[LDA] TiVFe2 [P4/mmm]: density of states within about 0.2 eV of the Fermi energy = 1.057 states/eV per atom, mean Fermi speed = 2.196 10⁵ m/s, spin polarisation near the Fermi level = 42.59 %, largest atomic spin magnetic moment = 0.320 Bohr magnetons
[r2SCAN] δ-AuSn [P63/mmc], +2% uniaxial strain along [11-20], other dimensions held: density of states within about 0.2 eV of the Fermi energy = 0.316 states/eV per atom, mean Fermi speed = 11.79 10⁵ m/s, E(ε) − E(0) = 2.829 meV atom⁻¹, σ (uniaxial, tension positive) = 2.023 GPa
[LDA] MnTiPSb [P3m1], P = 2 GPa: density of states within about 0.2 eV of the Fermi energy = 0.769 states/eV per atom, mean Fermi speed = 2.370 10⁵ m/s, spin polarisation near the Fermi level = -31.57 %, largest atomic spin magnetic moment = 2.174 Bohr magnetons
[PBEsol] Ni3In2PBr [R3m], under biaxial strain of -1% in the (0001) plane: density of states within about 0.2 eV of the Fermi energy = 0.467 states/eV per atom, E(ε) − E(0) = 1.742 meV atom⁻¹, mean in-plane stress (negative in compression) = -1.581 GPa
[PBEsol] Mo2HfCN2 [I4/mmm]: density of states within about 0.2 eV of the Fermi energy = 0.575 states/eV per atom
[rev-vdW-DF2] Sn4C3Ge [R3m]: density of states within about 0.2 eV of the Fermi energy = 0.228 states/eV per atom
[rev-vdW-DF2] ordered FeS0.5Se0.5 [P4/nmm], under biaxial strain of +1.5% in the (001) plane (remark: doubtful): density of states within about 0.2 eV of the Fermi energy = 0.628 states/eV per atom, E(ε) − E(0) = 4.405 meV atom⁻¹, mean in-plane stress (negative in compression) = 2.768 GPa
[revPBE+D3(BJ)] Ga4Sn3Pb [I-42m], P = 0.5 GPa (remark: doubtful): density of states within about 0.2 eV of the Fermi energy = 0.486 states/eV per atom
[BLYP] hcp Ag [P63/mmc]: density of states within about 0.2 eV of the Fermi energy = 0.284 states/eV per atom, mean Fermi speed = 13.51 10⁵ m/s, shear modulus (VRH average) = 20.89 GPa, modulus of elasticity (Hill average) = 57.53 GPa, single-crystal elastic constant C11 = 106.2 GPa, single-crystal elastic constant C12 = 72.72 GPa; vs experiment: Ag (Fm-3m): shear modulus 30 GPa (bulk); Ag (fcc, Fm-3m): Young's modulus 75.8 GPa
[PBEsol] SrPd2AsP [I4mm]: density of states within about 0.2 eV of the Fermi energy = 0.377 states/eV per atom
[PBE] CoRu2Ni [Cm]: density of states within about 0.2 eV of the Fermi energy = 1.291 states/eV per atom, mean Fermi speed = 3.127 10⁵ m/s, spin polarisation near the Fermi level = -17.96 %, largest atomic spin magnetic moment = 0.979 Bohr magnetons
[PBE+D3(BJ)] TaWS2Se2 [P3m1], -0.8% biaxial strain in the (0001) plane: density of states within about 0.2 eV of the Fermi energy = 0.430 states/eV per atom, E(ε) − E(0) = 2.073 meV atom⁻¹, mean in-plane stress (negative in compression) = -2.053 GPa
[PBE] SnSi4Ge5 [R3m], -2% biaxial strain in the (11-20) plane (remark: doubtful: the k-mesh, or the interpolation on it, may be too coarse): density of states within about 0.2 eV of the Fermi energy = 0.062 states/eV per atom
[PBEsol] ZrSi3C3Sn [P3m1]: density of states within about 0.2 eV of the Fermi energy = 0.294 states/eV per atom
[vdW-DF-cx] TaWVP3 [Cm]: density of states within about 0.2 eV of the Fermi energy = 0.429 states/eV per atom
[r2SCAN] HgSbSe2 [P3m1]: density of states within about 0.2 eV of the Fermi energy = 0.615 states/eV per atom, mean Fermi speed = 2.606 10⁵ m/s